Simulation summary

| formula | space group | system | method | remark | result |
|---|---|---|---|---|---|
| tetragonal Hf4FeNi | P4/mmm | - | HSE12 | - | lowest q = 0 optical phonon frequency ν_opt (minus sign if imaginary) 55.08 cm^-1 |
| monoclinic SiGeS2Se2 | P2_1 | - | r2SCAN+D3(BJ) | - | formation energy -0.52 eV atom⁻¹ |
| Cs2AgInCl6 double perovskite | Fm-3m | in the Cs2AgBiCl6 lattice | PBEsol | doubtful | average ε∞ 3.737; direction-averaged n(0) 1.933 |
| orthorhombic RuCoAl | Cmcm | - | r²SCAN | - | lattice constant a 4.218 Å; unit-cell parameter b 8.695 Å; unit cell dimension c 4.223 Å; ρ_calc 8.020 g/cm³; average distance from each atom to its closest neighbor 2.472 Å; minimum first-shell coordination distance d_min of Co 2.464 Å |
| Li2ZrF6 | P-31m | - | RPA@r2SCAN | - | formation energy -3.59 eV atom⁻¹ |
| orthorhombic TiTaW2 | Pmmm | - | PBEsol | - | mean density of states in a window of roughly ±0.2 eV centred on EF 1.216 states/eV per atom; Fermi-surface average of vF 4.530 10⁵ m/s; Voigt–Reuss–Hill shear modulus 68.78 GPa; Hill Young's modulus EH 188.0 GPa; Drude plasma energy ħω_p averaged over directions 7.505 eV; direction-averaged ρλ 5.039 10⁻¹⁶ Ω m² |
| monoclinic LaYTl2Te4 | P2/m | - | PBEsol | - | vt (polycrystal) 1.684 km s⁻¹; Debye temperature (elastic) 171.2 K |
| hexagonal LiBaSb | P-6m2 | - | AM05 | - | lowest q = 0 optical phonon frequency ν_opt (minus sign if imaginary) 69.26 cm^-1 |